{"formula": "HZO", "sg": "Pc", "case": "Al_Hf–La_Zr complex, polar orthorhombic phase, alternating Hf/Zr (001) layers, charge state -1, S = 1/2, approximately C1 symmetry", "xc": "DD-PBE0 on HSE06 geometries", "remark": "this charge is never the stable one", "summed spin population Σρ(Al) [electrons]": -0.01, "summed spin population Σρ(Hf) [electrons]": 0.00, "summed spin population Σρ(La) [electrons]": 0.01, "summed spin population Σρ(O) [electrons]": 1.02, "summed spin population Σρ(Zr) [electrons]": -0.02}
{"formula": "wurtzite AlN", "sg": "P63mc", "case": "Ge on Al's site next to a vacancy of Al, charge +1, spin 3/2, about Cs symmetry", "xc": "PBEsol on HSE06 geometries", "summed spin population Σρ(Al) [electrons]": 0.06, "summed spin population Σρ(Ge) [electrons]": 0.00, "summed spin population Σρ(N) [electrons]": 2.94}
{"formula": "α-Al2O3", "sg": "R-3c", "case": "Cr on Al's site, charge +1, spin 1, about C1 symmetry", "xc": "r²SCAN on HSE06 geometries", "summed spin population Σρ(Al) [electrons]": 0.03, "summed spin population Σρ(Cr) [electrons]": 1.94, "summed spin population Σρ(O) [electrons]": 0.03}
{"formula": "monoclinic hafnium dioxide", "sg": "P2₁/c", "case": "Al_Hf–In_Hf complex, -1 charge state, S = 1/2, symmetry close to C1", "xc": "r²SCAN on HSE06 geometries", "remark": "this charge is never the stable one", "summed spin population Σρ(Al) [electrons]": -0.01, "summed spin population Σρ(Hf) [electrons]": -0.02, "summed spin population Σρ(In) [electrons]": 0.01, "summed spin population Σρ(O) [electrons]": 1.02}